crystal  space group  functional  remark  result
rhombohedral Hf₅Al₂N₃  #166  r²SCAN  -  bulk modulus 181 GPa
Sb(0001) bonded to Li₂O(111) (antifluorite type)  -  r2SCAN+rVV10 with HSE06 band edges  -  electron barrier 5.38 eV
PbZr₀.₇₅Ti₀.₂₅O₃/Sr₀.₅Pb₀.₅Hf₀.₇₅Ti₀.₂₅O₃ heterojunction, (001) orientation, at the in-plane lattice constant of PbZr₀.₇₅Ti₀.₂₅O₃  -  a dielectric-dependent hybrid + spin-orbit coupling  -  hole barrier from the first layer into the second 0.0426 eV; theoretical first layer's gap 3.23 eV; theoretical second layer's gap 3.54 eV
Fm-3m Cu(111) on P63/m Si3N4(0001)  -  r2SCAN+rVV10  this method failed a lab check: work of separation  work of separation 2.24 J/m²
MgAl₂O₄(110) (Fd-3m) on SnO₂(100) (P4₂/mnm)  -  r2SCAN+rVV10  -  work of separation 1.93 J/m²; shortest distance across 1.83 Å; interface dipole -0.417 eV
Al₂O₃(01-12) (R-3c)/BaO₂(110) (I4/mmm)  -  r2SCAN+rVV10 with HSE06 band edges  -  valence offset (film less substrate) -1.06 eV; conduction offset (film less substrate) 3.28 eV
1L ZrSe₂ in contact with V(110)  -  r2SCAN+rVV10 with HSE06 band edges  the sheet didn't stay whole; this method failed a lab check: a barrier's change between two contacts, against spectra  electron barrier 0.339 eV; hole barrier 0.703 eV
P2/c YTaO4(001) on P4/mmm Ca3BN3(110)  -  r2SCAN+rVV10  -  work of separation 1.23 J/m²; shortest distance across 2.00 Å; interface dipole 1.82 eV
Ba₂MgWO₆(110) (Fm-3m)/SrF₂(110) (Fm-3m)  -  r2SCAN+rVV10 with HSE06 band edges  -  valence offset (film less substrate) 3.65 eV; conduction offset (film less substrate) -1.14 eV
1L-MoS₂/1L-SiH  -  HSE06 with r2SCAN's spin-orbit shift  -  theoretical lower sheet's gap 2.91 eV; theoretical upper sheet's gap 2.07 eV
MgF₂(101) (P4₂/mnm) on WSe₂(0001) (P6₃/mmc)  -  r2SCAN+rVV10  -  work of separation 0.284 J/m²; shortest distance across 3.07 Å; interface dipole 0.260 eV
ZrO₂(100) (Pca2₁)/Ag₂BaSnS₄(001) (I222)  -  r2SCAN+rVV10 with HSE06 band edges  -  valence offset (film less substrate) -2.60 eV; conduction offset (film less substrate) 1.58 eV